{"formula": "sublimation Sn3(Me)6S3(s) → Sn3(Me)6S3(g)", "case": "crystallizing as discrete molecules in P43212, with Z = 4 for the primitive cell", "xc": "r²SCAN+rVV10//rev-vdW-DF2", "remark": "the same calculation in rev-vdW-DF2 missed its lab check on differences between like compounds", "static sublimation energy (no vibrations) [kJ/mol]": 122.7, "sublimation enthalpy at 298 K (estimated as the static energy minus 2RT) [kJ/mol]": 117.7}
{"formula": "t-phase HfO2 (space group P42/nmc) with 12.5 cation% Lu and 12.5 cation% Nb", "case": "fully relaxed, single Hf24Lu4Nb4O64 SQS", "xc": "r²SCAN+rVV10", "remark": "this method missed its lab check", "mean static permittivity (at fixed strain)": 38.9, "lowest principal static permittivity (at fixed strain)": 20.8, "middle principal static permittivity (at fixed strain)": 44.4, "highest principal static permittivity (at fixed strain)": 51.4}